DFT results

Calculations on intermetallic LaRhNiGa2 in I-4m2 with TM yield a heat of formation of -0.66 eV/atom.
With PET-OMat-S (machine-learned potential), we obtain for intermetallic Zr3PtRh2Zn3 in P-62m a heat of formation of -0.70 eV/atom.
With OFR2, we obtain for intermetallic MoIr3 in P6_3/mmc (remark: doubtful: it includes the strain energy of another functional's geometry) a heat of formation of -0.35 eV/atom.
Calculations on the barium magnesium arsenide Ba3Mg2As4 in C2/m with LDA (remark: doubtful: it includes the strain energy of another functional's geometry) yield a heat of formation of -1.07 eV/atom.
Calculations on the iron scandium nitride FeSc3N in Pm-3m with PET-OMat-S (machine-learned potential) yield a heat of formation of -0.66 eV/atom.
Calculations on the zirconium niobium tantalum germanide ZrNbTa2Ge2 in P4mm with PBEsol yield a heat of formation of -0.52 eV/atom.
With AM05+SOC, we obtain for intermetallic Cu2Ag in Fd-3m (remark: doubtful: it includes the strain energy of another functional's geometry) a heat of formation of 0.07 eV/atom.
Calculations on AgAuCuSbSe4 in I-4 with PET-MAD-S 1.6 (machine-learned potential) yield a heat of formation of -0.08 eV/atom.
With PET-MAD-S 1.6 (machine-learned potential), we obtain for Cd5ZnSSe5 in R3 a heat of formation of -0.79 eV/atom.
Calculations on the potassium aluminum fluoride KAl2F7 in Cmmm with LDA yield a heat of formation of -3.57 eV/atom.
Calculations on Ba2Zn4Al2SiGe in Amm2 with vdW-DF3-opt2 yield a heat of formation of -0.34 eV/atom.
Calculations on Cu2CdIn2Se3S2 in Cm with BLYP (remark: doubtful: it includes the strain energy of another functional's geometry) yield a heat of formation of -0.49 eV/atom.
Calculations on Ca4AlCo3O10 in Cm with PBEsol (remark: doubtful) yield a heat of formation of -2.19 eV/atom.
With rVV10, we obtain for the tin telluride Sn3Te4 in R-3m a heat of formation of -0.23 eV/atom.
With vdW-DF-cx, we obtain for Ag2CaSiTe4 in I-42m (remark: doubtful: it includes the strain energy of another functional's geometry) a heat of formation of -0.33 eV/atom.
Calculations on Li2LuBiTe4 in P2/m with r2SCAN yield a heat of formation of -1.02 eV/atom.
With LDA, we obtain for the yttrium scandium sulfide YScS3 in C2/m (remark: doubtful: it includes the strain energy of another functional's geometry) a heat of formation of -2.05 eV/atom.
Calculations on the magnesium cadmium zinc telluride MgCd2ZnTe4 in R3m with PBEsol yield a heat of formation of -0.48 eV/atom.
With r²SCAN+D3(BJ)-ATM, we obtain for the tin gallium oxide Sn2GaO in R3m a heat of formation of -0.34 eV/atom.
With PBEsol, we obtain for the scandium indium aluminum nitride Sc3InAlN5 in R3m a heat of formation of -1.40 eV/atom.
Calculations on the yttrium gallium copper telluride YGaCu2Te4 in P2/m with PET-OMat-S (machine-learned potential) yield a heat of formation of -0.45 eV/atom.
With HSE06, we obtain for V2W3CN4 in P3m1 (remark: doubtful: it includes the strain energy of another functional's geometry) a heat of formation of -0.62 eV/atom.
With HSE06, we obtain for the sodium gallium indium chloride NaGaIn2Cl6 in R-3 a heat of formation of -1.21 eV/atom.
Calculations on ScPS2 in C2/c with LAK (remark: doubtful: it includes the strain energy of another functional's geometry) yield a heat of formation of -0.93 eV/atom.
Calculations on the lanthanum nickel tin germanide LaNiSn2Ge in I4mm with HSE06 yield a heat of formation of -0.59 eV/atom.
Calculations on Te2PtS6 in C2/m with rVV10 yield a heat of formation of -0.16 eV/atom.
With r2SCAN, we obtain for Mg4AgCu in I422 a heat of formation of -0.10 eV/atom.
With HSE06, we obtain for the francium manganese bromide FrMnBr3 in P6_3/mmc (remark: not the ground state) a heat of formation of -1.64 eV/atom.
With MACE-MPA-0 (machine-learned potential), we obtain for MnCo3Ga4 in P4/mmm a heat of formation of -0.26 eV/atom.
With HSE06, we obtain for intermetallic Ag10InSn in C2/m a heat of formation of -0.03 eV/atom.
With vdW-DF-cx, we obtain for Mg2Cd2HgSeTe4 in Cm a heat of formation of -0.51 eV/atom.
Calculations on Ca6Pb2NF in Fm-3m with LDA yield a heat of formation of -1.55 eV/atom.